Computed values

Compound & Symmetry & Case & Functional & Remark & Result \\
\hline
Si transfer from adsorbed SiCH₃ to the Co/Si-terminated CoSi(100) surface to give CH₃* and Si* & - & - & rev-vdW-DF2 & this method missed its lab check & activation barrier from the adsorbed reactant 0.90 eV \\
zinc-blende SiGe & F-43m & Au migration by the interstitial mechanism, an ordered alloy, path: the lowest for long-range travel, charge -1 & r²SCAN & not checked against measurements & migration barrier 0.66 eV \\
rupture of the Si–N linkage of Si(NH₂)₂(OH)-NHSiH₃, a molecular model of silicon nitride, by F⁻ together with NH₄⁺ in aqueous medium & - & with 3 extra water molecules treated explicitly, 1 mol L⁻¹ preassembled etchant, via an associative pathway & ωB97M-V/SMD//B3LYP-D4 & this method missed its lab check; the change with temperature is unreliable; probably overstates the barrier, as another protonated group would leave first; ωB97M-V's Si-N barriers are far below those from measured etch rates & Gibbs energy barrier at 80 °C (largest rise from the reactants or any minimum reached first) 56.1 kJ/mol; log10 of the Eyring rate per bond in s⁻¹ (80 °C, 1 mol/L of preassociated etchant) 4.6 \\
amorphous InGaZnO4 of low density (4.75 g/cm³) & - & O atom (bonded to 2 In, 1 Ga and 1 Zn; 3.00 Å from the defect) at an O vacancy holding two H (charge 0; as two H on metals; the missing O was bonded to 2 In, 1 Ga and 1 Zn; nearest metals Zn at 2.0 Å, Ga at 2.4 Å, In at 2.5 Å, In at 2.5 Å and Ga at 3.3 Å) & HSE06 on r2SCAN geometries & such values missed their lab check; a learned potential made the glass & quadrupole coupling C_Q of ¹⁷O 3.46 MHz \\
gaseous CoBr & - & name: cobalt monobromide & binary-encounter-Bethe (BEB) theory on Hartree-Fock orbitals with an ωB97M-V threshold & not checked against measurements; its ionization threshold is unsure; Hartree-Fock's electronic state may differ from DFT's & peak total electron-impact ionization cross section 7.52 Å²; electron energy at the peak of the ionization cross section 62 eV \\
monoclinic HfO2 & P21/c & interstitial O, net spin 1 μB at charge -1 and 0 μB at charge -2 & r²SCAN & one charge is never the lowest (negative U); the host also self-traps holes; such energies were too low in their lab check & vertical photoionization energy (hole release from charge -1) 3.13 eV \\
Sr-doped InGaZnO₄ (R3m, 25% of Zn sites substituted, 3.1×10²¹ cm⁻³) & - & Ga and Zn occupying separate layers, ordered neutral dopants, lattice vectors from the r2SCAN-relaxed undoped crystal & r²SCAN & not checked against measurements & mean linear lattice strain if the cell were freed 1.500 %; lattice strain along c if the cell were freed 2.688 %; lattice strain perpendicular to c if the cell were freed 0.906 %; linear lattice strain per dopant density 4.89 Å³; calculated change in the band gap from the dopants' lattice strain alone -0.204 eV \\
O vacancy with added N near the amorphous Al₂O₃/amorphous InGaZnO₄ interface & - & 0.7 Å into the a-InGaZnO₄ from interface 2 & TASK & one site in one model; shallow levels aren't counted; includes a wider rearrangement of the stack & stable charge with the Fermi level at the VBM of amorphous InGaZnO4 3 e; stable charge with the Fermi level at the CBM of amorphous InGaZnO4 -1 e \\
wurtzite ZnO & P63mc & H on O's site & DD-RSH-CAM & - & distance from the H atom to its nearest neighbour, Zn (charge +1) 2.05 Å; displacement of the H atom from the lattice site (charge +1) 0.02 Å \\
pristine Ru(0001) & - & reaction CH3S* → CH3* + S* at a full inhibitor layer of methanethiol (bound by MeSH → CH3S* + ½ H2; 6.3 per nm²), 1.57 nm² periodic slab model & transition-state theory on optB88-vdW//r2SCAN+rVV10 & r2SCAN+rVV10 missed its lab check on layers' densities and losses & Arrhenius activation energy of the forward reaction (250 °C) 0.70 eV; log10 of the rate constant of the forward reaction in s⁻¹ (250 °C) 6.0; log10 of the forward rate per site in s⁻¹, ignoring the reverse reaction (250 °C) 6.0 \\
gas-phase reaction TiCp2Cl2 + SiH4 → TiCp2HCl + SiH3Cl & - & - & ωB97M(2)//PBE0-D3(BJ) & not checked against measurements & activation enthalpy at 298 K (one step, from separated reactants) 121.8 kJ/mol \\
RuAl & Pm-3m & free-standing 0.63 nm thick (110) film, 3 atomic layers, with 7.9 Cl atoms/nm² adsorbed in an ordered layer on the top face, 300 K, current along [1-10] & PBEsol on rescaled r2SCAN geometries & not checked against measurements; functionals differ widely on its moments; the adsorbed atoms are so close that they probably repel and overlap & ballistic conductance per width (Fermi level shifted by -0.2 eV) 5.52 G₀/nm; ballistic conductance per width (Fermi level shifted by -0.1 eV) 4.65 G₀/nm; ballistic conductance per width (Fermi level shifted by +0.1 eV) 3.68 G₀/nm; ballistic conductance per width (Fermi level shifted by +0.2 eV) 3.32 G₀/nm \\
rutile TiO2 with 1 Gd for Ti and 1 F for O in 8 formula units & - & lowest arrangement found, stress-free, space group P1, the ideal rutile cell's axes a ≤ b, single domain at 0 K and fixed strain & LDA & the same calculation in r2SCAN+rVV10 missed its lab check; the cell is polar, so this may be a frozen ferroelectric's response; undoped rutile TiO2 comes out much too soft & mean static permittivity 65.3; static permittivity along a 71.5; static permittivity along b 57.2; static permittivity along c 67.2 \\
gaseous GeH(OH) & - & name: hydrido(hydroxo)germanium & ωB97X-D3(BJ) & - & Ge-H distance (center to ligand) 1.591 Å; Ge-O distance 1.790 Å; H-Ge-O angle 92 degrees \\
SO2 adsorbed on Si(100)-(2×1), with one OH and one H on each dimer, and every OH on the same side of the row & - & coverage 0.85 per nm², intact & rev-vdW-DF2//r2SCAN+rVV10 & not checked against measurements; at best metastable, as a reacted form is lower in r2SCAN+rVV10 & adsorption energy (negative if bound) -0.52 eV \\
MoO₂Cl + HCl abstraction channel of the gas-phase H + MoO₂Cl₂ reaction & - & - & ωB97X-D3(BJ) & - & Hirshfeld charge on the Mo in the first product 0.86 e; H-Cl distance (new bond in the second product) 1.28 Å; H-Cl Mayer bond order (new bond in the second product) 0.99 \\
polar orthorhombic (Pca21) ZrO2 with Si on 6.25% of the cation sites & - & (111) film at -2% biaxial strain, one quasi-random Zr30Si2O64 cell & r²SCAN & not checked against measurements; the polar phase is strongly distorted; linear only in small fields & mean static permittivity (at fixed strain) 31.5; static permittivity normal to the film (at fixed strain) 33.6; static permittivity along the long axis a (at fixed strain) 19.5; static permittivity along b (at fixed strain) 31.5; static permittivity along the polar axis c (at fixed strain) 43.3 \\
diamond-cubic Ge & Fd-3m & N on Ge's site, at the measured lattice, charge +1, Td symmetry & HSE & - & mean distance from N to 4 Ge neighbours (for the defect's N, 64-site cell, one k-point) 2.127 Å \\
gaseous OsMe4 & - & name: tetramethylosmium & r2SCAN-D4//ωB97X-D3(BJ) & not checked against measurements & vertical ionization energy 7.03 eV; adiabatic ionization energy 6.94 eV; adiabatic electron affinity 0.07 eV; anion vertical detachment energy 1.17 eV \\
TaN & Fm-3m, cubic & randomly distributed substitutional O on N sites, c = 12.0/100 per lattice site, or 24% relative to N sites only & GGA-PBEsol & the perfect host distorts too; the lattice partly rebuilt itself on relaxing; a cell changed shape, which a film might not allow & typical distance from O to the nearest O 2.60 Å; typical distance from O to the nearest N 2.62 Å; typical distance from O to the nearest Ta 2.12 Å; typical distance from N to the nearest N 2.81 Å; typical distance from N to the nearest Ta 2.12 Å; typical distance from Ta to the nearest Ta 2.84 Å \\
Ba3Al2Sn2 & Immm & r2SCAN structure, axes a < b < c & GGA-PBEsol & - & mean Fermi velocity 3.81 ×10⁵ m/s \\
Ti(NH₃)Cl₂(a) → Ti(NH₃)Cl(a) + Cl(a) on TiN(100)-N/Ti & - & - & harmonic transition-state theory on rev-vdW-DF2 & this method missed its lab check on barriers; a lower minimum than the products' lies just after the saddle & log10 of the backward rate constant in s⁻¹ (300 °C, per site at unit coverages) 12.9 \\
adsorbed TiBr₄ on amorphous Al₂O₃ at an OH coverage of 7.2 groups per nm² & - & molecular adsorption, coverage 0.90 nm⁻² & r2SCAN+rVV10 & partly dissociated, with a bond stretched by over 18%; one small patch, and a learned potential made the glass; the surface is metastable, as it has a lower form; a bond of the surface opens & deformation energy of the surface 3.01 eV; deformation energy of the adsorbate 2.53 eV; interaction energy of the deformed adsorbate and surface -7.26 eV; nonlocal dispersion term of the adsorption energy -0.60 eV; zero-point energy change on adsorption 0.01 eV; highest harmonic wavenumber of the adsorbate 373 cm-1 \\
restructured amorphous SiO₂ surface bearing OH groups following uptake of 0.7 HF per nm² & - & in-plane supercell area: 1.45 nm2 & r2SCAN+rVV10 & a rebuilt layer, which a real surface needn't reach; one patch of a glass that a learned potential made & highest occupied level of the slab's upper half (relative to vacuum) -8.39 eV; lowest unoccupied level of the slab's upper half (relative to vacuum) -1.97 eV \\